Formula  Symmetry  Functional  Remark  Lattice constant a [Å]  Density [g/cm³]  Mean distance to the nearest neighbour [Å]
BiFeO6Sr2  Fm-3m, No. 225  DFT (PBEsol)  not the ground state  8.113  6.667  2.100